Computed values

formula & space group & system & method & result \\
\hline
Ti4InBiN2 & P-6m2 & neutral nitrogen vacancy, 32 atoms/cell & r²SCAN & DOS near EF (about ±0.4 eV) 0.674 states/eV per atom \\
CdZn2S3 & Cc & - & r²SCAN & a-axis lattice constant 6.785 Å; cell parameter along the b axis 11.81 Å; c 6.759 Å; mass density 4.403 g/cm³; mean distance to the closest neighbouring atom 2.364 Å; ∠(a, c) of the conventional cell 109.0 degrees \\